compound  case  method  remark  harmonic frequency [cm⁻¹]
amorphous InGaZnO4 with 6.9 OH per nm²  band of the bend of OH bonded to In and Zr (the 3rd highest in wavenumber of 3 such; one mode per cell) at the reacting site after the step O-ZrCl3* + H2O → O-ZrCl2(OH)* + HCl (earlier: ZrCl4 binds at O-H and loses Cl as HCl), 1.2 nm² cell  DFT (PBEsol)  such values missed their lab check in r2SCAN+rVV10; one small patch, and a learned potential made the glass; other bonds also changed, which the equation doesn't show; the product may have lower forms  755